* amorphous indium gallium zinc oxide with an atomic ratio of In:Ga:Zn = 1:2:1, O atom (of a hydroxyl; neighbours Ga at 1.87 Å (which has 4 O), Zn at 2.28 Å (3 O), In at 2.41 Å (6 O); H at 0.973 Å; 0.97 Å from the defect) at interstitial H (charge -1; as a hydroxyl; nearest metals Zn at 2.2 Å, Ga at 2.2 Å, In at 2.7 Å, Zn at 2.8 Å and Ga at 3.1 Å): r2SCAN ΔSCF (remark: a learned potential made the glass; metals trap two of the electrons, and in HSE06 such forms are almost never as stable as charge +1; without the cell's charged background, about 0.2 eV higher per unit of positive charge) ΔBE(O 1s) relative to the O mean in the defect-free film 1.24 eV
* a-Sn-Zn-O (Sn:Zn = 1:1) containing an H_i defect: r²SCAN (remark: a learned potential made the glass; not checked against measurements; leaves out levels buried in the valence band; some of its traps are shallow in r2SCAN, and may ionise in a larger cell) site standard deviation of the occupied KS defect level for hydroxyl plus two trapped electrons at charge -1 0.34 eV
* bilayer of GaSe-type Ga2SSe (S-Ga-Ga-Se from the bottom) on SnS2 in AbC BaaB stacking, stacking sequence read from the bottom up, capital letters denote anions, lattice-matched by strain: HSE06 on r2SCAN+rVV10 geometries (remark: not checked against measurements) theoretical E_gap 1.61 eV
* [Ti(C3H2O4)2(OH)2]2- in aqueous media, octahedral, singlet, ligand bound by 4 carboxyl O; ligand, in any protonation state: malonate: ωB97M-V/SMD//B3LYP-D4 with no outer waters min. WBI, Ti–O(ligand carboxyl) 0.43, highest Wiberg bond index for coordination of the ligand's carboxyl oxygen to titanium 0.52, bond order between titanium and coordinated OH⁻ from Wiberg analysis 0.97
* bare cubic TaN(100), distorted, N atom (bonded to 2 C and Zr) of intact adsorbed Zr(NEtMe)4, coverage 0.65 per nm²: r2SCAN ΔSCF on r2SCAN+rVV10 geometries (remark: not checked against measurements; the thin slab distorts; the surface is metastable, as it has a lower form; the slab is probably too thin, so it may be 0.4 eV off; the hole is probably overscreened in this small cell; a charge-transfer final state, so the main line may lie higher) core-level N 1s binding-energy shift (relative to N bonded to 2 C and Zr in gaseous Zr(NEtMe)4, after adding the adsorbate-free surface's work function) -0.61 eV, final-state (screening) part of the N 1s shift (relative to N bonded to 2 C and Zr in gaseous Zr(NEtMe)4, after adding the adsorbate-free surface's work function) -1.50 eV
* pristine Cu(111), C atom (bonded to 2 H, C and S) of intact adsorbed HexSH, at a coverage of 0.67/nm²: r2SCAN on r2SCAN+rVV10 geometries Q_Bader of C (ground state) -0.09 e, net Bader charge of the core-ionized carbon atom, core-hole charge included -1.07 e, screening electrons gained by the adsorbate with the core hole (Bader count, which overstates charge transfer) 0.58
* amorphous Si4O5N2, reaction Si-N + H2 → Si-H + H-N of one molecule with one Si-N bond, at one 1.71 Å bond picked as typical, with the attacked Si bonded to 1 O and 3 N, and the leaving N to 3 Si at angles of 113° and 119° to the bond: r2SCAN on r2SCAN+rVV10 geometries (remark: the same calculation in r2SCAN+rVV10 missed its lab check on reaction energies; a learned potential made the glass; the attacked bond doesn't fully break) ΔE_rxn (vs. free molecule + empty glass, negative = favourable) 2.01 eV
* α-cristobalite SiO2(101) with a single-silanol density of 4.9 nm⁻², band of the antisymmetric C-H stretch of CH3 bonded to O (6 modes per cell) at the reacting site before the step O-Hf(OMe)3* → O-HfH(OMe)2* + H2C=O (earlier: Hf(OMe)4 monomer binds at O-H and loses OMe as MeOH), cell area 1.6 nm²: rev-vdW-DF2 (remark: such values missed their lab check in r2SCAN+rVV10) intensity-weighted band centre (harmonic) 2975 1/cm
* C diffusion into the Ru(10-11) surface, from the most stable adsorbed state of C to its most stable absorbed state at depth ≤ 2.15 Å, at 1.5 atoms/nm²: rev-vdW-DF2 + harmonic transition-state theory (remark: this method missed its lab check) log10 k (k in s⁻¹) at 200 °C -4.9, log10 k (k in s⁻¹) at 300 °C -1.7, log10 k (k in s⁻¹) at 400 °C 0.5
* Y substituting for Hf at the (100) twin boundary in monoclinic HfO2, charge -1, one solute atom per 1.10 nm²: HSE (remark: not checked against measurements; no finite-size charge correction) minimum segregation energy over all sites, relative to a substitutional site in bulk HfO2 (negative if bound) -0.07 eV
* (-111)-oriented monoclinic ZrO2 after surface hydroxylation (4.5 × 10¹⁴ OH/cm² in bridging sites), C atom (bonded to 3 H and Al; C-Al 1.97 Å) of intact adsorbed AlMe2Cl, at a coverage of 0.75/nm²: r2SCAN+rVV10 (remark: partly dissociated, with a bond stretched by over 18%; a bond of the surface opens) minimum bond distance r_min(C–H) 1.09 Å, longest C–H bond length 1.10 Å, z − z(top heavy atom of the adsorbate-free surface) 1.9 Å
* interstitially incorporated Be in amorphous Ta50N32O18, seeded in the largest open-volume sites and relaxed, site-averaged: RPBE on r2SCAN geometries (remark: the same calculation in r2SCAN missed its lab check; a learned potential made the glass; single hops understate the barrier to diffusion) Em of the easiest single hop 1.09 eV, solution energy at the easiest hop's saddle against bulk Be 0.53 eV